At the hybrid DFT (HSE06) level, rock-salt ScN (Fm-3m) (remark: doubtful: the step to a band edge, which was taken from another method's bands, may not hold here) shows a calculated smallest direct gap of 2.026 eV. In experiments on it, the smallest direct gap is 2.1 eV (rock-salt). At the PBE0@PBE level, monoclinic Na2H2SbBr (Pm) (keeping the Na2H2SbCl lattice) shows a calculated smallest direct gap of 2.057 eV. At the GW (G0W0@PBE) level, zincblende indium phosphide (+2.4% [001] uniaxial strain, lateral dimensions fixed) shows a calculated smallest direct gap of 0.968 eV. When unstrained InP (cubic (-43m), F-43m) is measured, the band gap is 1.35 eV. At the BLYP level, rhombohedral InSc4N5 (R-3m) ((0001)-plane biaxial strain: -0.8%) shows a calculated smallest direct gap of 1.475 eV. At the DFT-PBE level, orthorhombic GeSi2O6 (C222) ((001)-plane biaxial strain: +2.25%) shows a calculated smallest direct gap of 4.530 eV. At the DFT-PBE level, monoclinic Ti2HfPb3O9 (Pm) shows a calculated smallest direct gap of 2.333 eV. At the HSE06@PBE level, AlInO3 (R3c) (-0.8% biaxial strain in the (0001) plane) shows a calculated smallest direct gap of 4.116 eV. According to GLLB-SC, cubic SiGe3C4 (P-43m) ((111)-plane biaxial strain: -3%) has a calculated smallest direct gap of 2.583 eV.